Computed values

1. cubic AlRh (space group Pm3̄m), dissolved Bi, Δμ_i ≤ 0 and vacancy E_f ≥ 0 as the only bounds on the rich limits, no limits from other compounds: optB86b-vdW on r2SCAN geometries (remark: the same calculation in r2SCAN missed its lab check; this route is in doubt) equilibrium activation energy for diffusion by the Al vacancy mechanism, relative to its most stable site (Rh-rich limit) 1.27 eV, activation energy for Al-vacancy-mediated diffusion at equilibrium under Al-rich conditions, referenced to the most stable site 3.16 eV